Formula, Case, Method, Remark, Molecular adsorption energy (negative if bound) [eV]
bare TiN(100), "tricarbonyl(cycloheptatriene)molybdenum adsorbed on a full inhibitor layer of acetylacetone (enol) (bound by Hacac → C5H7O2* + ½ H2; 3.4 per nm²), less one molecule per cell,, 1.78 nm² cell", r²SCAN+rVV10, not checked against measurements, -0.83